At the LAK on r2SCAN geometries level, an O vacancy holding one H (charge 0; with one electron trapped on metals) in amorphous InGaZnO4 of low density (5.24 g/cm³) (remark: not checked against measurements; a learned potential made the glass; such forms are almost never the stable ones; some sites may ionize in a larger cell; some sites aren't minima in HSE06) shows a site-averaged root-mean-square width of the overall ESR hyperfine envelope from In, Ga and H nuclei (14 sites) of 330.8 mT, a total In, Ga and H hyperfine broadening of the ESR signal (1σ), lowest of 14 sites of 47.9 mT, a greatest overall electron spin resonance rms line width due to In, Ga and H hyperfine structure among 14 sites of 720.1 mT and a 1σ spread of ΔB_rms for the full ESR pattern from In, Ga and H hyperfine splittings (14 sites) of 247.7 mT.